Calculated properties

cesium rubidium silver iodide Cs2RbAgI4 [I-42m, No. 121] | r2SCAN+rVV10 | energy of formation: -1.4 eV/atom
intermetallic YMnRh [Imma, No. 74] | DFT (r2SCAN) | energy of formation: -0.6 eV/atom